compound  symmetry  system  theory  remark  result
cubic InP  F-43m  pair made of a P-on-In antisite defect and a P-on-In antisite defect, charge +1, spin 1/2, about C1 symmetry, nucleus: P with 3 In at 2.55 to 2.56 Å and 1 P at 2.63 Å, with the most spin  r²SCAN on HSE06 geometries  this charge is never the stable one  atomic spin population (Voronoi partitioning) 0.324 electrons
C2H5 on C6H6-precovered Mo(110) (1.7 C6H6/nm²)  -  1.75 nm² cell  rev-vdW-DF2  this method missed its lab check on clean surfaces; the clean surface's cell may differ in width  shift in adsorption energy vs. the clean surface (positive if weaker) 0.16 eV
LiF(100)  -  ligand transfer F* + Al(NMe2)3 → NMe2* + AlF(NMe2)2, which hands NMe2 to a top Li atom (originally bonded to 5 F), 1.18 nm² cell  rev-vdW-DF2//r²SCAN+rVV10  r2SCAN+rVV10 missed its lab check on barriers; a higher saddle may lie on the way; a lower path may exist; a surface atom is also pulled from its site; the product has a lower form; the saddle may be that of another motion  overall activation energy with desorption included, taken as the largest climb from any state to a later one 3.71 eV
W2C  P-31m  Re on W's site, rich limits set by the pure elements or spontaneous vacancies, ignoring other compounds  r²SCAN  not checked against measurements  Re impurity formation energy in the W-rich limit, referenced to bulk Re 0.48 eV; Re impurity formation energy in the C-rich limit, referenced to bulk Re 0.44 eV